{"compound": "YPd14In", "space_group": "P4/mmm, no. 123", "method": "r²SCAN", "energy of formation [eV/atom]": -0.33}
{"compound": "Y2Ag2Al3", "space_group": "C2/m", "method": "r²SCAN", "energy of formation [eV/atom]": -0.43}